* Au3PSe4 (Pmn21): PBEsol heat of formation 0.06 eV/atom
* TaMoCo5Pt (P4/mmm), in the TaMoCo5Ni lattice: r2SCAN+rVV10 calculated Eg 0.00 eV
* MnFe2PtPd2 (C2/m): PBEsol+SOC magnetic moment per atom 1.74 μB/atom
* PdSi2 (C2/m): OFR2 atomic volume 15.5 Å³ per atom
* C10H22Cl4Se2Sn (C2/c): HSE06+D3 calculated lowest direct bandgap 4.008 eV
* ZrWCrC (P-6m2), in the ZrTaCrC lattice: PBEsol D(E) averaged from about 0.2 eV below to about 0.2 eV above EF 1.047 states/eV per atom
* C6H9N3S2 (P21), +3% biaxial strain in the (001) plane: rVV10 E(ε) − E(0) 0.869 meV per atom, ⟨σ∥⟩ (tension positive) 0.444 GPa
* In2GaBNP3 (P1): HSE06 calculated lowest direct bandgap 0.779 eV
* TaIrCo4 (F-43m): PBEsol+DMFT calculated Eg 0.00 eV
* C3H6MoN2O6 (P21/m), under 4.5 GPa: GW (G0W0@r2SCAN) calculated lowest direct bandgap 4.957 eV
* Cs2GeClBr3 (Immm), biaxial ε∥ = -2%, (001) plane: r²SCAN hole conductivity effective mass (directional harmonic mean) 0.157 m₀, E(ε) − E(0) 4.933 meV per atom, ⟨σ∥⟩ (tension positive) -1.053 GPa
* LuAgMo2O8 (P-3m1): PBEsol atomic volume 16.1 Å³ per atom
* ilmenite-type CaSnO3, [1-100]–[11-20] shear strain: +0.75%: HSE06+BSE reflectance at 589 nm 11.44 %, real part of the complex refractive index at 589 nm 2.022
* NaMnPO5 (P-1): GW (G0W0@HSE06) calculated lowest direct bandgap 3.112 eV
* MnPtCu2 (P4/mmm), under 5 GPa: HISS D(E) averaged from about 0.2 eV below to about 0.2 eV above EF 0.148 states/eV per atom, spin polarisation near the Fermi level -3.94 %, highest spin moment of any atom 4.396 μ_B
* NbTa4Mo (C2/m), in the NbW4Mo lattice: r²SCAN bulk elastic modulus 281 GPa